Computed values

r²SCAN+rVV10 predicts that tris(dimethylamino)silane adsorbed on methylated amorphous SiO₂ as a model for SiOCH, with 2.8 Si–CH₃ nm⁻² and 1.4 OH nm⁻² (1.45 nm² surface unit cell) (remark: one patch of a glass that a learned potential made; the slab may have a lower form) has a closest N···H contact, N of the molecule to H of the surface of 1.65 Å and a Q_Bader(adsorbate) of 0.09 e.